First-principles data

Na₅GaO₄ (space group Pbca, no. 61)
functional: DFT (r2SCAN)
mean atoms-in-molecules (AIM) basin volume for Na: 9.1 Å3
mean atoms-in-molecules (AIM) basin volume for Ga: 9.2 Å3
mean atoms-in-molecules (AIM) basin volume for O: 20.2 Å3

C19H24N4O3 (space group P1)
functional: r²SCAN+rVV10
mean atoms-in-molecules (AIM) basin volume for C: 8.8 Å3
mean atoms-in-molecules (AIM) basin volume for H: 6.3 Å3
mean atoms-in-molecules (AIM) basin volume for O: 16.5 Å3
mean atoms-in-molecules (AIM) basin volume for N: 14.9 Å3

AgCm₃SnS₇ (space group P6₃, no. 173)
functional: DFT (r2SCAN)
mean atoms-in-molecules (AIM) basin volume for Ag: 17.9 Å3
average QTAIM atomic volume of Cm: 19.5 Å3
mean atoms-in-molecules (AIM) basin volume for Sn: 16.2 Å3
mean atoms-in-molecules (AIM) basin volume for S: 25.4 Å3

Cu₃In₃Ta₂S₈ (space group C2, no. 5)
functional: DFT (r2SCAN)
mean atoms-in-molecules (AIM) basin volume for Cu: 13.7 Å3
mean atoms-in-molecules (AIM) basin volume for In: 33.0 Å3
mean atoms-in-molecules (AIM) basin volume for Ta: 13.8 Å3
mean atoms-in-molecules (AIM) basin volume for S: 29.9 Å3

Zr₂CrZn₁₆ (space group R3m, no. 160)
functional: DFT (r2SCAN)
mean atoms-in-molecules (AIM) basin volume for Zr: 16.8 Å3
mean atoms-in-molecules (AIM) basin volume for Cr: 13.4 Å3
mean atoms-in-molecules (AIM) basin volume for Zn: 14.7 Å3

MoIr2Al8 (space group Immm)
functional: DFT (r2SCAN)
mean atoms-in-molecules (AIM) basin volume for Mo: 26.7 Å3
mean atoms-in-molecules (AIM) basin volume for Ir: 37.4 Å3
mean atoms-in-molecules (AIM) basin volume for Al: 8.0 Å3

Au₂Si (space group Pna2₁, no. 33)
functional: DFT (r2SCAN)
mean atoms-in-molecules (AIM) basin volume for Au: 21.3 Å3
mean atoms-in-molecules (AIM) basin volume for Si: 12.5 Å3

Ca₂Pd₃PtSi₄ (space group P-4m2, no. 115)
functional: DFT (r2SCAN)
mean atoms-in-molecules (AIM) basin volume for Ca: 13.1 Å3
mean atoms-in-molecules (AIM) basin volume for Pd: 21.3 Å3
mean atoms-in-molecules (AIM) basin volume for Pt: 23.8 Å3
mean atoms-in-molecules (AIM) basin volume for Si: 15.1 Å3

Ba4SrAu (space group P21/m)
functional: DFT (r2SCAN)
mean atoms-in-molecules (AIM) basin volume for Ba: 48.6 Å3
mean atoms-in-molecules (AIM) basin volume for Sr: 78.8 Å3
mean atoms-in-molecules (AIM) basin volume for Au: 51.7 Å3

Pd₆Cu₅Sb (space group Cmmm, no. 65)
functional: DFT (r2SCAN)
mean atoms-in-molecules (AIM) basin volume for Pd: 15.8 Å3
mean atoms-in-molecules (AIM) basin volume for Cu: 11.2 Å3
mean atoms-in-molecules (AIM) basin volume for Sb: 16.1 Å3

CaYbC₂Br (space group P-1, no. 2)
functional: DFT (r2SCAN)
mean atoms-in-molecules (AIM) basin volume for Ca: 13.6 Å3
mean atoms-in-molecules (AIM) basin volume for Yb: 16.3 Å3
mean atoms-in-molecules (AIM) basin volume for C: 16.3 Å3
mean atoms-in-molecules (AIM) basin volume for Br: 35.3 Å3

CH₄FMgNa₃O₇P₂ (space group P2₁/m, no. 11)
functional: r²SCAN+rVV10
mean atoms-in-molecules (AIM) basin volume for F: 14.7 Å3

Mo₂NiRh₆ (space group C2/m, no. 12)
functional: DFT (r2SCAN)
mean atoms-in-molecules (AIM) basin volume for Mo: 12.6 Å3
mean atoms-in-molecules (AIM) basin volume for Ni: 11.0 Å3
mean atoms-in-molecules (AIM) basin volume for Rh: 14.5 Å3

MgNiRh₂ (space group I-4m2, no. 119)
functional: DFT (r2SCAN)
mean atoms-in-molecules (AIM) basin volume for Mg: 4.8 Å3
mean atoms-in-molecules (AIM) basin volume for Ni: 13.1 Å3
mean atoms-in-molecules (AIM) basin volume for Rh: 17.8 Å3

La₃Ru₂B₂N₃ (space group I4/mmm, no. 139)
functional: DFT (r2SCAN)
mean atoms-in-molecules (AIM) basin volume for La: 19.3 Å3
mean atoms-in-molecules (AIM) basin volume for Ru: 16.1 Å3
mean atoms-in-molecules (AIM) basin volume for B: 6.2 Å3
mean atoms-in-molecules (AIM) basin volume for N: 15.5 Å3

La₂Ni₂SbAs (space group P-6m2, no. 187)
functional: DFT (r2SCAN)
mean atoms-in-molecules (AIM) basin volume for La: 22.2 Å3
mean atoms-in-molecules (AIM) basin volume for Ni: 17.6 Å3
mean atoms-in-molecules (AIM) basin volume for Sb: 28.8 Å3
mean atoms-in-molecules (AIM) basin volume for As: 25.1 Å3

Cu₅Ga₂Al (space group I4/mmm, no. 139)
functional: DFT (r2SCAN)
mean atoms-in-molecules (AIM) basin volume for Cu: 13.3 Å3
mean atoms-in-molecules (AIM) basin volume for Ga: 13.4 Å3
mean atoms-in-molecules (AIM) basin volume for Al: 7.7 Å3

Ca₁₂Au₅N₂ (space group C2/m, no. 12)
functional: DFT (r2SCAN)
mean atoms-in-molecules (AIM) basin volume for Ca: 17.1 Å3
mean atoms-in-molecules (AIM) basin volume for Au: 55.5 Å3
mean atoms-in-molecules (AIM) basin volume for N: 23.5 Å3

C₁₄H₈N₆Ni₂ (space group C2/c, no. 15)
functional: r²SCAN+rVV10
mean atoms-in-molecules (AIM) basin volume for Ni: 10.4 Å3
mean atoms-in-molecules (AIM) basin volume for C: 10.5 Å3
mean atoms-in-molecules (AIM) basin volume for N: 16.4 Å3
mean atoms-in-molecules (AIM) basin volume for H: 5.8 Å3

Ni₅Ir₂GaSi₂ (space group P4/mbm, no. 127)
functional: DFT (r2SCAN)
mean atoms-in-molecules (AIM) basin volume for Ni: 10.7 Å3
mean atoms-in-molecules (AIM) basin volume for Ir: 18.6 Å3
mean atoms-in-molecules (AIM) basin volume for Ga: 11.5 Å3
mean atoms-in-molecules (AIM) basin volume for Si: 8.2 Å3

Ta₂Rh₃ (space group Fdd2, no. 43)
functional: DFT (r2SCAN)
mean atoms-in-molecules (AIM) basin volume for Ta: 13.2 Å3
mean atoms-in-molecules (AIM) basin volume for Rh: 16.9 Å3

rutile FeF2 (space group P42/mnm)
functional: r²SCAN+U
mean atoms-in-molecules (AIM) basin volume for Fe: 9.8 Å3
mean atoms-in-molecules (AIM) basin volume for F: 13.5 Å3

La₈InAl₂ (space group Immm, no. 71)
functional: DFT (r2SCAN)
mean atoms-in-molecules (AIM) basin volume for La: 30.4 Å3
mean atoms-in-molecules (AIM) basin volume for In: 40.5 Å3
mean atoms-in-molecules (AIM) basin volume for Al: 34.4 Å3

Nb₆WIr (space group Amm2, no. 38)
functional: DFT (r2SCAN)
mean atoms-in-molecules (AIM) basin volume for Nb: 15.6 Å3
mean atoms-in-molecules (AIM) basin volume for W: 20.1 Å3
mean atoms-in-molecules (AIM) basin volume for Ir: 22.9 Å3